DFT results

1. GaF3(01-12) with one added GaF3 unit, reaction GaCl2* + F* + SiCl4(g) → GaCl3* + SiFCl3(g) at the added Ga atom (originally bonded to 6 F), surface area of 2.01 nm² per cell: HSE06-D3(BJ)//r2SCAN+rVV10 (remark: not checked against measurements) reaction energy of the ligand uptake step -0.60 eV
2. α-Al2O3 (R-3c), C on Al's site next to interstitial H, charge -1, spin 1/2, about C1 symmetry: r2SCAN on HSE06 geometries (remark: this charge is never the stable one) net unpaired spin on all aluminum atoms combined 0.03 electrons, net unpaired spin on all carbon atoms combined 0.71 electrons, net unpaired spin on all hydrogen atoms combined 0.02 electrons, net unpaired spin on all oxygen atoms combined 0.25 electrons
3. t-phase Hf0.5Zr0.5O2 (P42/nmc) with 6.25% Y (cation-site basis) and 1.56% compensating O vacancies (O-site basis), no applied stress, one SQS realization with cell contents Hf15Zr15Y2O63: r2SCAN+rVV10 (remark: not checked against measurements) BH 199 GPa, arithmetic mean of the Voigt and Reuss shear moduli 72 GPa
4. wurtzite AlN (P63mc), interstitial carbon atom, charge 0, spin 1, about Cs symmetry, nucleus: Al with 4 N at 1.92 to 1.96 Å, 2.49 Å from the atom with the most spin: r2SCAN on HSE06 geometries (remark: the ground state is unsure) aluminum-27 nuclear quadrupole coupling eQV_zz/h 4.58 MHz, Voronoi atomic spin population ρ 0.022 electrons
5. elementary step CH2CH2I* + * → C2H4* + I* on Ir(111): RPBE//rev-vdW-DF2 forward activation barrier from the adsorbed reactant 0.13 eV
6. Ga2O3 in the amorphous phase, O atom (bonded to 3 Ga; 2.68 Å from the defect) at interstitial H (charge -1; as H on metal; nearest metals Ga at 1.5 Å, Ga at 2.9 Å, Ga at 2.9 Å, Ga at 3.0 Å and Ga at 3.0 Å): LAK on r2SCAN geometries (remark: such values missed their lab check; a learned potential made the glass; usually not the lowest form at this charge; includes a lasting rearrangement of the glass) oxygen-17 quadrupolar coupling C_Q 5.38 MHz
7. elementary step BCl3* + * → BCl2* + Cl* on Mo(321): rev-vdW-DF2 (remark: this method missed its lab check; a reactant or product has no intact minimum) forward activation barrier from the adsorbed reactant 0.03 eV, apparent activation energy relative to the gas-phase reactant -2.33 eV
8. amorphous InGaZnO4 of low density (5.24 g/cm³), In atom (bonded to 5 O; 2.67 Å from the defect) at interstitial H (charge +1; as a hydroxyl; nearest metals Zn at 2.4 Å, In at 2.5 Å, In at 2.7 Å, In at 2.7 Å and Zn at 3.6 Å): r2SCAN (remark: such values missed their lab check, which had only other elements; a learned potential made the glass) quadrupole coupling constant C_Q of ¹¹⁵In 173 MHz, asymmetry parameter of the nuclear quadrupole interaction 0.66